| Crystal | Space group | Functional | Work function [eV] |
|---|---|---|---|
| MoZn7(100) slab | No. 225 | DFT-r2SCAN | 4.33 |